{"compound": "Sn₆Cu₃Y₂", "space_group": "No. 107", "method": "r2SCAN", "mean Bader basin volume (Y) [Å³]": 17.0, "mean Bader basin volume (Cu) [Å³]": 16.7, "mean Bader basin volume (Sn) [Å³]": 27.1}
{"compound": "In₂Au₈Mg", "space_group": "No. 12", "method": "HSE06", "calculated band gap [eV]": 0.00}
{"compound": "PtLi₂Sb", "space_group": "No. 216", "method": "r2SCAN", "shear modulus [GPa]": 34.0, "Young's modulus [GPa]": 90.4, "Poisson ratio": 0.33, "density [g/cm³]": 8.75, "hydrostatic bulk modulus [GPa]": 88.9, "universal anisotropy index": 3.8}
{"compound": "C₈H₂₄Cu₅N₃₄", "space_group": "No. 2", "method": "r2SCAN+rVV10", "gap slope with pressure [meV/GPa]": 14.0, "calculated gap slope with log volume [eV]": -0.23, "calculated least direct gap slope with log volume [eV]": -0.20, "log moment slope with log volume": 0.00, "hydrostatic bulk modulus [GPa]": 16.2}